Formula  Symmetry  System  Functional  Volume [Å³ per atom]
RbIn2ClBr2  I4/mmm  -  DFT (r2SCAN)  36.4
V2Ni  P-3m1, No. 164  -  HISS+SOC  12.0
WPtNi2  I-4m2, No. 119  -  r2SCAN+rVV10  12.7
LuIr4Au  F-43m  -  r2SCAN+rVV10  16.6
LaLuCu2O2S2  P4mm, No. 99  -  PBEsol+U  15.5
HfZr2S4Se2  P-3m1, No. 164  -  BEEF-vdW  25.6
LuRu2GeSi  Fmm2, No. 42  -  SevenNet-l3i5 (machine-learned potential)  16.9
CdHgZn2O4  R3m, No. 160  -  DFT (LDA)  13.6
LaCoSb2  P4/nmm, No. 129  -  r2SCAN+rVV10  24.3
Zr2O  Pnnm  -  DFT (r2SCAN)  15.9
BeZnGe2P2As2  P1, No. 1  -  MS-PBEl  20.1
TlGaSSe  P6_3mc, No. 186  biaxially strained by +3.6% in the (0001) plane  r2SCAN+D3(BJ)  26.9